Calculated properties

With r²SCAN, we obtain for Ca2PdZn5 [Cmcm] an average volume of calcium atoms by Bader partitioning of 14.2 Å³, an average volume of palladium atoms by Bader partitioning of 30.1 Å³ and an average volume of zinc atoms by Bader partitioning of 19.1 Å³.
Calculations on Y2VPt9 [P4/mmm] with r²SCAN yield a g(EF) of 0.66 per eV per atom.
With r2SCAN+rVV10 shifted to the HSE06 gap, we obtain for Cs2MnSe2 [Ibam] a RI at 589 nm (along a) of 2.12, a b-axis refractive index at 589 nm of 2.11 and a refractive index along the c axis at 589 nm of 2.25.
Calculations on Rb3ScF6 [Fm-3m] with r²SCAN yield a closest Sc–F contact distance of 2.01 Å and a closest Rb–F contact distance of 2.62 Å.